DFT results

LAK ΔSCF on r2SCAN geometries run on a-InGaZnO (In:Ga:Zn = 5:1:3), O atom (of a hydroxyl; neighbours In at 2.18 Å (which has 6 O), Zn at 2.20 Å (6 O), In at 2.25 Å (6 O); H at 0.978 Å; 0.98 Å from the defect) at interstitial H (charge +1; as a hydroxyl; nearest metals In at 2.6 Å, Zn at 2.6 Å, In at 2.6 Å, In at 2.6 Å and In at 2.7 Å) (remark: a learned potential made the glass; without the cell's charged background, about 0.2 eV higher per unit of positive charge) finished: XPS chemical shift ΔEb of the O 1s level relative to its mean in the defect-free film = 1.65 eV
optB88-vdW//rev-vdW-DF2 run on IrSi (space group Pnma), (102) surface, outer planes as cut: Si/Ir/Si/Si at depths of 0.0/0.3/0.4/0.7 Å, axes: 5.6 × 3.3 × 6.3 Å (remark: not checked against measurements) finished: surface formation energy (at mid-range chemical potentials) = 2.18 J m-2
PBEsol ΔSCF on r2SCAN+rVV10 geometries run on Ir(111)-(2×2)-O (θ = 1/4, fcc sites), surface Ir atom (bonded to 9 Ir, and to Se of the adsorbate; 1.2 Å below the adsorbate-free surface's top heavy atom) beside intact adsorbed H2Se, coverage 0.98 per nm² (remark: its lab check passed, but had no case like this) finished: EB(Ir 4f7/2) (EF = 0, calibrated to one experimental line) = 60.48 eV, Ir 4f7/2 binding energy shift relative to the substrate peak = -0.33 eV
r2SCAN meta-GGA run on GaAs (space group F-43m), Bi on As's site at the Ga core of the 90° Shockley partial, Burgers vector 1/6⟨112⟩, line along ⟨110⟩, glide plane (111), core structure: glide set, with the double-period reconstruction, one defect per 16.0 Å of line finished: nearest-neighbour distance of Bi in the bulk, charge state 0 = 2.64 Å, Lowdin charge of Bi, bulk defect in charge state 0 = 0.20 e, bulk defect relaxation volume (q = 0) = 15.7 Å^3